Simulation summary

DFT (r2SCAN) predicts that an Ag atom occupying a Cu lattice site (site 3 of 4) in monoclinic MgY3Cu8 [Cm, #8] (1 in every 24 substituted) has an electronic density of states near the Fermi level (within about 0.4 eV) of 0.560 states/eV per atom.